Relaxed structures from a DFT study of Rh on Al's site in InAl3As4 (P-43m)

They can include metastable forms and reference structures, such as a clean host or a free molecule. Learned potentials proposed many of the starting structures, and made any amorphous part.

A periodic cell (Al17As24In6Rh, charge +2), relaxed in DD-RSH-CAM:
48
Lattice="-5.7807 -5.7807 5.7807 -5.7807 5.7807 5.7807 -5.7807 0 -11.5614" pbc="T T T"
As -7.259 1.568 -7.342
Al -8.673 -2.82 -5.791
In -11.539 -0.006 -5.779
In -5.718 0.017 -5.799
Al -8.674 2.958 -5.767
As -7.273 -1.479 -4.297
As -10.055 1.52 -4.3
As -10.104 -4.194 -4.2
As -13.025 -1.574 -4.195
Al -8.661 0.026 -2.958
Rh -11.57 -2.891 -2.875
Al -2.891 -0.015 -2.893
Al -11.565 2.894 -2.891
Al -5.789 2.889 -2.868
Al -14.46 0.02 -2.823
As -10.093 -1.574 -1.585
As -7.252 -4.269 -1.509
As -15.854 -1.48 -1.481
As -4.27 -1.52 -1.513
As -13.077 1.527 -1.478
As -7.306 1.486 -1.51
As -10.049 4.255 -1.508
Al -8.658 -2.953 0.005
In -11.589 -0.007 -0.009
In -5.789 -0.023 -0.019
In -0.06 0.023 0.016
Al -8.662 2.877 0.004
As -10.06 -4.264 1.527
As -13.075 -1.478 1.527
As -7.304 -1.518 1.486
As -10.041 1.472 1.485
As -4.311 1.512 1.506
As -7.287 4.263 1.511
Al -2.898 0.008 2.823
Al -5.775 -2.896 2.864
Al -8.671 -0.025 2.888
Al -11.541 2.885 2.861
Al -5.803 2.887 2.918
Al -14.451 0.012 2.958
As -7.286 -4.264 4.253
As -10.037 -1.519 4.289
As -4.276 -1.483 4.257
As -7.304 1.474 4.294
Al -8.683 -2.951 5.775
In -11.552 -0.023 5.792
Al -8.682 2.875 5.779
As -10.038 1.481 7.29
As -7.295 4.261 7.287

A periodic cell (Al17As24In6Rh), relaxed in DD-RSH-CAM:
48
Lattice="-5.7807 -5.7807 5.7807 -5.7807 5.7807 5.7807 -5.7807 0 -11.5614" pbc="T T T"
As -7.305 -1.463 -10.025
As -10.07 -1.513 -7.253
As -7.436 1.632 -7.322
In -5.774 0.126 -5.907
Al -8.573 -2.86 -5.818
In -11.566 -5.652 -5.658
In -11.603 -0.109 -5.672
Al -8.773 2.923 -5.739
As -7.205 -1.445 -4.347
As -10.095 1.482 -4.257
As -9.908 -4.15 -4.229
As -13.097 -1.624 -4.1
Rh -11.568 -3.041 -2.894
Al -8.64 -0.014 -2.945
Al -2.891 0.005 -2.891
Al -11.565 2.906 -2.892
Al -14.488 -0.009 -2.834
As -10.034 -1.637 -1.683
As -7.218 -4.271 -1.521
As -4.267 -1.514 -1.51
As -13.029 1.484 -1.521
As -7.299 1.509 -1.538
As -10.04 4.311 -1.538
Al -8.644 -2.909 -0.051
In -11.518 -0.112 -0.114
In -5.81 -0.01 -0.021
Al -8.679 2.899 -0.021
As -10.057 1.454 1.441
As -10.033 -4.261 1.476
As -13.053 -1.511 1.474
As -7.304 -1.518 1.497
As -4.347 1.506 1.519
As -7.292 4.27 1.511
Al -11.524 2.894 2.834
Al -11.548 -2.895 2.869
Al -5.799 -2.892 2.911
Al -14.379 0.017 2.88
Al -8.674 -0.002 2.89
Al -2.962 0.021 2.904
Al -5.822 2.891 2.947
As -7.312 -4.26 4.306
As -10.039 -1.523 4.282
As -7.29 1.452 4.341
As -4.361 4.334 4.346
Al -8.7 -2.907 5.835
In -11.533 -0.01 5.795
Al -8.666 2.897 5.806
As -10.051 1.509 7.319

A periodic cell (Al17As24In6Rh, charge -1, net moment 3 μB), relaxed in DD-RSH-CAM:
48
Lattice="-5.7807 -5.7807 5.7807 -5.7807 5.7807 5.7807 -5.7807 0 -11.5614" pbc="T T T"
As -7.298 -1.484 -10.042
Al -8.688 0.006 -8.631
As -10.071 -1.512 -7.257
As -7.32 1.513 -7.277
In -11.538 -5.763 -5.756
Al -8.675 -2.909 -5.762
In -5.818 0.015 -5.789
Al -8.688 2.871 -5.776
As -10.045 -4.264 -4.258
As -7.299 -1.498 -4.257
As -10.074 1.509 -4.255
Rh -11.574 -2.883 -2.878
Al -5.801 -2.88 -2.873
Al -8.68 0.013 -2.862
Al -2.9 0.017 -2.881
Al -11.573 2.898 -2.881
As -7.301 -4.271 -1.491
As -10.04 -1.501 -1.502
As -4.284 -1.494 -1.494
As -13.07 1.51 -1.504
As -7.285 1.535 -1.5
As -10.061 4.293 -1.502
Al -8.678 -2.857 0.008
In -11.548 -0.009 -0.015
In -5.797 0.012 0.011
Al -8.686 2.906 0.006
As -10.06 -4.272 1.498
As -13.07 -1.508 1.495
As -7.293 -1.492 1.534
As -10.075 1.525 1.517
As -4.279 1.509 1.511
As -7.294 4.29 1.513
Al -11.563 -2.879 2.877
Al -5.799 -2.88 2.923
Al -14.454 0.007 2.87
Al -8.68 0.028 2.9
Al -5.781 2.901 2.893
As -7.303 -4.272 4.302
As -10.065 -1.495 4.265
As -7.288 1.526 4.284
As -4.28 4.28 4.276
Al -8.682 -2.857 5.795
In -11.561 0.012 5.784
In -5.811 -0.009 5.81
Al -8.675 2.906 5.797
As -7.319 -1.497 7.3
As -10.077 1.533 7.301
Al -8.68 0.012 8.662

A periodic cell (Al17As24In6Rh, charge -2, net moment 2 μB), relaxed in DD-RSH-CAM with forces of up to 0.11 eV/Å left:
48
Lattice="-5.7807 -5.7807 5.7807 -5.7807 5.7807 5.7807 -5.7807 0 -11.5614" pbc="T T T"
As -7.287 -1.463 -10.033
Al -8.709 0.009 -8.604
As -10.082 -1.531 -7.257
As -7.41 1.521 -7.235
Al -8.613 -2.917 -5.804
In -5.833 0.046 -5.823
Al -8.73 2.862 -5.754
In -11.51 -5.736 -5.743
In -11.613 -0.055 -5.715
As -9.932 -4.264 -4.328
As -7.269 -1.495 -4.272
As -13.051 -1.566 -4.2
As -10.087 1.491 -4.243
Rh -11.565 -3.1 -2.898
Al -5.784 -2.889 -2.896
Al -8.693 -0.026 -2.852
Al -2.892 0.02 -2.889
Al -11.563 2.892 -2.89
As -10.075 -1.574 -1.584
As -7.284 -4.27 -1.505
As -4.278 -1.497 -1.504
As -13.039 1.492 -1.537
As -7.284 1.525 -1.518
As -10.057 4.316 -1.527
In -11.509 -0.056 -0.072
Al -8.689 -2.833 -0.036
In -5.791 0.015 0.005
Al -8.685 2.917 -0.018
As -10.043 -4.274 1.478
As -13.041 -1.528 1.475
As -7.292 -1.495 1.52
As -10.068 1.513 1.484
As -4.282 1.511 1.508
As -7.286 4.287 1.503
Al -14.416 0.007 2.826
Al -11.547 -2.892 2.864
Al -5.802 -2.89 2.917
Al -8.673 0.035 2.892
Al -5.783 2.893 2.897
As -7.303 -4.272 4.306
As -10.055 -1.499 4.261
As -7.279 1.515 4.299
As -4.294 4.281 4.272
Al -8.657 -2.832 5.82
In -11.552 0.016 5.773
Al -8.661 2.918 5.803
As -10.063 1.525 7.301
Al -8.654 -0.025 8.634

A periodic cell (Al17As24In6Rh, charge -3, net moment 1 μB), relaxed in DD-RSH-CAM:
48
Lattice="-5.7807 -5.7807 5.7807 -5.7807 5.7807 5.7807 -5.7807 0 -11.5614" pbc="T T T"
As -7.277 -1.453 -10.032
Al -8.655 0.058 -8.586
As -7.28 1.606 -7.316
As -10.022 -1.522 -7.249
Al -8.651 -2.984 -5.763
In -5.885 0.052 -5.817
Al -8.702 2.795 -5.787
In -11.466 -5.725 -5.731
In -11.612 -0.085 -5.726
As -7.296 -1.523 -4.26
As -10.071 -4.17 -4.229
As -10.09 1.46 -4.235
Al -5.802 -2.88 -2.868
Rh -11.571 -2.848 -2.885
Al -2.899 0.019 -2.883
Al -11.568 2.875 -2.884
Al -8.712 -0.061 -2.824
As -7.312 -4.261 -1.482
As -10.033 -1.601 -1.497
As -4.283 -1.489 -1.481
As -13.043 1.46 -1.533
As -7.302 1.535 -1.515
As -10.077 4.325 -1.516
Al -8.665 -2.825 0.044
In -11.515 -0.086 -0.05
In -5.808 0.029 0.018
Al -8.706 2.923 -0.014
As -10.066 -4.285 1.495
As -13.111 -1.519 1.476
As -10.091 1.531 1.501
As -4.265 1.52 1.497
As -7.293 4.294 1.497
As -7.262 -1.481 1.582
Al -11.592 -2.874 2.842
Al -14.481 0.056 2.817
Al -8.678 0.064 2.899
Al -5.775 2.902 2.884
Al -5.766 -2.877 2.953
As -10.093 -1.484 4.215
As -7.291 -4.287 4.3
As -7.265 1.532 4.294
As -4.277 4.259 4.274
Al -8.689 -2.826 5.752
In -11.549 0.027 5.773
Al -8.649 2.922 5.811
As -7.316 -1.595 7.285
As -10.056 1.532 7.308
Al -8.641 -0.06 8.615

A periodic cell (Al17As24In6Rh, charge +1, net moment 1 μB), relaxed in DD-RSH-CAM:
48
Lattice="-5.7807 -5.7807 5.7807 -5.7807 5.7807 5.7807 -5.7807 0 -11.5614" pbc="T T T"
As -10.064 -1.508 -7.273
As -7.351 1.6 -7.346
In -5.744 0.072 -5.863
Al -8.62 -2.848 -5.798
Al -8.723 2.932 -5.756
In -11.6 -5.71 -5.704
In -11.572 -0.063 -5.725
As -7.233 -1.458 -4.327
As -10.08 1.498 -4.274
As -10.004 -4.179 -4.209
As -13.101 -1.589 -4.164
Al -8.637 0.013 -2.953
Rh -11.564 -2.918 -2.884
Al -2.889 -0.005 -2.888
Al -11.565 2.904 -2.888
Al -5.775 2.882 -2.896
Al -14.492 0.012 -2.831
As -10.026 -1.59 -1.611
As -7.226 -4.281 -1.509
As -4.269 -1.521 -1.517
As -13.056 1.501 -1.505
As -7.296 1.5 -1.522
As -10.037 4.286 -1.525
In -11.556 -0.059 -0.061
Al -8.632 -2.937 -0.014
In -5.796 -0.018 -0.024
Al -8.67 2.886 -0.009
As -10.044 -4.269 1.495
As -13.062 -1.501 1.497
As -7.296 -1.512 1.491
As -1.525 -1.494 1.526
As -10.046 1.46 1.466
As -4.334 1.503 1.514
As -7.295 4.264 1.514
Al -11.536 2.886 2.847
Al -5.794 -2.894 2.892
Al -14.405 0.012 2.916
Al -8.671 -0.018 2.891
Al -2.939 0.008 2.867
Al -5.812 2.891 2.933
As -7.302 -4.262 4.29
As -10.052 -1.517 4.282
As -7.298 1.464 4.316
As -4.328 4.317 4.329
Al -8.715 -2.93 5.798
In -11.541 -0.019 5.803
Al -8.675 2.889 5.79
As -10.05 1.507 7.304

A periodic cell (Al17As24In6Rh, charge -4), relaxed in DD-RSH-CAM:
48
Lattice="-5.7807 -5.7807 5.7807 -5.7807 5.7807 5.7807 -5.7807 0 -11.5614" pbc="T T T"
As -7.283 -1.457 -10.032
Al -8.665 0.02 -8.551
As -7.256 1.582 -7.362
As -10.068 -1.541 -7.221
In -5.921 0.031 -5.815
Al -8.663 2.784 -5.827
Al -8.699 -2.994 -5.716
As -10.082 1.486 -4.254
As -10.1 -4.204 -4.186
As -13.031 -1.595 -4.184
As -7.333 -1.525 -4.224
Rh -11.565 -2.904 -2.878
Al -5.827 -2.877 -2.854
Al -2.902 0.036 -2.881
Al -11.57 2.869 -2.88
Al -8.731 -0.022 -2.8
As -10.097 -1.587 -1.571
As -7.34 -4.268 -1.492
As -4.294 -1.475 -1.484
As -13.062 1.488 -1.512
As -7.283 1.565 -1.502
As -10.079 4.324 -1.508
In -11.499 -0.06 -0.066
Al -8.719 -2.796 -0.01
In -17.222 0.028 0.05
In -5.804 0.046 0.031
Al -8.71 2.933 -0.002
As -10.071 -4.289 1.473
As -13.071 -1.54 1.455
As -4.242 1.514 1.512
As -10.1 1.553 1.525
As -7.291 4.305 1.503
As -7.291 -1.474 1.566
Al -11.559 -2.867 2.845
Al -14.477 0.017 2.788
Al -8.681 0.081 2.905
Al -5.757 2.905 2.876
Al -5.803 -2.869 2.958
As -10.07 -1.477 4.241
As -7.293 -4.291 4.326
As -7.261 1.558 4.279
Al -8.637 -2.795 5.813
In -11.561 0.044 5.768
Al -8.655 2.934 5.804
In -5.862 -0.065 5.86
As -10.081 1.561 7.302
Al -8.628 -0.025 8.595
As -10.028 -1.526 10.025

A periodic cell (Al17As24In6Rh, net moment 2 μB), relaxed in DD-RSH-CAM:
48
Lattice="-5.7807 -5.7807 5.7807 -5.7807 5.7807 5.7807 -5.7807 0 -11.5614" pbc="T T T"
As -7.283 -1.475 -10.042
Al -8.663 0.059 -8.676
As -10.022 -1.486 -7.294
As -7.324 1.619 -7.271
Al -8.614 -2.878 -5.827
In -11.573 -0.065 -5.754
In -5.782 0.059 -5.819
In -11.559 -5.721 -5.748
Al -8.731 2.906 -5.731
As -10.026 -4.161 -4.288
As -7.26 -1.49 -4.302
As -10.085 1.469 -4.253
Rh -11.566 -2.892 -2.887
Al -14.442 -0.046 -2.885
Al -8.684 -0.046 -2.897
Al -2.891 -0.011 -2.89
Al -11.565 2.893 -2.891
Al -5.813 2.888 -2.905
As -7.264 -4.266 -1.492
As -10.026 -1.615 -1.495
As -4.269 -1.517 -1.5
As -13.043 1.471 -1.527
As -7.314 1.491 -1.522
As -10.06 4.302 -1.522
Al -8.63 -2.912 0.049
In -11.55 -0.063 -0.029
In -5.795 -0.007 -0.012
Al -8.685 2.894 -0.017
As -10.057 -4.276 1.521
As -13.102 -1.482 1.516
As -7.267 -1.505 1.533
As -10.06 1.486 1.481
As -4.301 1.513 1.493
As -7.292 4.265 1.5
Al -5.754 -2.891 2.903
Al -8.673 0.003 2.89
Al -14.463 0.061 2.894
Al -11.551 2.889 2.876
Al -5.796 2.887 2.905
As -10.078 -1.509 4.246
As -7.289 -4.274 4.262
As -7.285 1.484 4.302
As -4.304 4.287 4.301
Al -8.716 -2.912 5.735
In -11.547 -0.007 5.788
Al -8.66 2.893 5.8
As -7.32 -1.615 7.279
As -10.033 1.491 7.303

A periodic cell (Al17As24In6Rh, charge -2), relaxed in DD-RSH-CAM:
48
Lattice="-5.7807 -5.7807 5.7807 -5.7807 5.7807 5.7807 -5.7807 0 -11.5614" pbc="T T T"
As -7.274 -1.431 -10.02
Al -8.629 0.129 -8.605
As -9.978 -1.482 -7.273
As -7.289 1.732 -7.292
As -10.094 4.281 -7.246
Al -8.604 -2.948 -5.81
In -5.869 0.112 -5.841
In -11.489 -5.667 -5.703
In -11.604 -0.129 -5.72
Al -8.755 2.832 -5.732
As -7.265 -1.498 -4.296
As -10.07 -4.045 -4.248
As -10.112 1.427 -4.214
Al -5.788 -2.879 -2.886
Rh -11.574 -2.727 -2.881
Al -2.9 -0.001 -2.88
Al -11.571 2.886 -2.881
Al -5.858 2.904 -2.934
Al -8.719 -0.112 -2.838
As -7.286 -4.255 -1.472
As -4.276 -1.506 -1.477
As -13.029 1.43 -1.547
As -7.339 1.503 -1.523
As -10.086 4.348 -1.522
As -9.982 -1.682 -1.424
In -11.532 -0.127 -0.046
In -5.814 0.018 0.005
Al -8.718 2.919 -0.024
Al -8.603 -2.882 0.121
As -10.077 -4.285 1.528
As -13.161 -1.478 1.508
As -10.091 1.504 1.48
As -4.297 1.526 1.493
As -7.303 4.277 1.498
As -7.235 -1.48 1.601
Al -14.513 0.128 2.844
Al -8.681 0.052 2.901
Al -5.795 2.901 2.909
Al -5.726 -2.876 2.952
As -10.126 -1.484 4.199
As -7.285 -4.285 4.274
As -7.27 1.502 4.323
Al -8.758 -2.883 5.682
In -11.546 0.016 5.791
Al -8.643 2.918 5.827
As -7.379 -1.678 7.222
As -10.025 1.502 7.324
Al -8.642 -0.11 8.637

A periodic cell (Al17As24In6Rh, charge -2, net moment 2 μB), relaxed in DD-RSH-CAM:
48
Lattice="-5.7807 -5.7807 5.7807 -5.7807 5.7807 5.7807 -5.7807 0 -11.5614" pbc="T T T"
As -7.29 -1.484 -10.03
Al -8.661 0.029 -8.6
As -7.261 1.581 -7.354
As -10.034 -1.516 -7.229
In -5.852 0.041 -5.834
Al -8.687 2.816 -5.813
In -11.504 -5.738 -5.712
Al -8.674 -2.963 -5.725
As -7.284 -1.499 -4.268
As -10.074 1.472 -4.253
As -10.102 -4.198 -4.184
Al -5.797 -2.877 -2.877
Rh -11.574 -2.657 -2.879
Al -2.9 0.012 -2.88
Al -11.572 2.873 -2.881
Al -8.669 -0.015 -2.837
As -7.294 -4.276 -1.496
As -4.283 -1.5 -1.486
As -13.069 1.474 -1.506
As -7.275 1.542 -1.504
As -10.069 4.293 -1.513
As -9.937 -1.532 -1.435
In -11.525 -0.055 -0.037
In -5.802 0.01 0.018
Al -8.696 2.91 -0.006
Al -8.626 -2.871 0.061
As -10.069 -4.288 1.498
As -13.106 -1.512 1.466
As -10.081 1.524 1.508
As -4.287 1.505 1.517
As -7.296 4.284 1.506
As -7.264 -1.492 1.579
Al -11.59 -2.87 2.838
Al -14.481 0.03 2.839
Al -8.681 0.041 2.901
Al -5.785 2.905 2.897
Al -5.774 -2.871 2.961
As -10.097 -1.495 4.221
As -7.294 -4.288 4.303
As -7.281 1.525 4.293
As -4.294 4.279 4.287
Al -8.734 -2.871 5.742
In -5.832 -0.055 5.831
In -11.557 0.009 5.778
Al -8.665 2.91 5.809
As -7.421 -1.528 7.232
As -10.087 1.54 7.304
Al -8.691 -0.015 8.637

A periodic cell (Al17As24In6Rh, charge -1, net moment 1 μB), relaxed in DD-RSH-CAM with forces of up to 0.14 eV/Å left:
48
Lattice="-5.7807 -5.7807 5.7807 -5.7807 5.7807 5.7807 -5.7807 0 -11.5614" pbc="T T T"
As -7.284 -1.434 -10.032
Al -8.686 0.085 -8.636
As -10.034 -1.485 -7.288
As -7.437 1.662 -7.199
Al -8.539 -2.872 -5.888
In -5.816 0.112 -5.845
In -11.527 -5.67 -5.723
In -11.61 -0.106 -5.711
Al -8.804 2.911 -5.671
As -9.906 -4.123 -4.363
As -7.243 -1.472 -4.313
As -13.029 -1.687 -4.199
As -10.118 1.448 -4.216
Rh -11.565 -3.184 -2.894
Al -14.413 -0.087 -2.909
Al -8.714 -0.09 -2.872
Al -2.892 0.003 -2.889
Al -11.564 2.911 -2.891
Al -5.807 2.89 -2.912
As -10.099 -1.692 -1.583
As -13.005 1.447 -1.561
As -7.261 -4.253 -1.487
As -4.271 -1.508 -1.497
As -7.326 1.493 -1.536
As -10.06 4.343 -1.532
In -11.509 -0.107 -0.071
Al -8.663 -2.866 0.006
In -5.808 0.007 -0.011
Al -8.694 2.911 -0.029
As -10.046 -4.265 1.506
As -13.09 -1.482 1.507
As -7.275 -1.505 1.529
As -10.067 1.49 1.466
As -4.308 1.525 1.491
As -7.293 4.275 1.499
Al -5.759 -2.89 2.911
Al -8.675 0.018 2.89
Al -14.438 0.084 2.857
Al -11.551 2.896 2.869
Al -5.798 2.894 2.915
As -7.3 -4.263 4.277
As -10.069 -1.509 4.253
As -7.28 1.484 4.317
As -4.321 4.304 4.311
Al -8.685 -2.868 5.78
In -11.538 0.006 5.787
Al -8.651 2.91 5.812
As -10.021 1.492 7.315
